reaction H2* + F* → HF* + H* on Ru/Si-terminated CsCl-type RuSi(110) precovered with 15.4 F per nm², supercell area of 0.97 nm² / rev-vdW-DF2 (remark: the layer has a lower arrangement that the search missed; the surface itself rearranges; the layer rearranges into a lower form than its reference; the search may have missed a lower arrangement of the layer; may include a further rebuilding of the surface; the layer is metastable) / stretched H–H distance of the dissociating bond in the transition state: 0.94 Å / H–F distance in the transition state, forming bond: 1.37 Å / absolute value of the transition-state imaginary frequency, frozen slab: 615 cm-1 / q_ads(TS), net Bader charge: -0.39 e / ZPE difference between transition state and initial state: -0.05 eV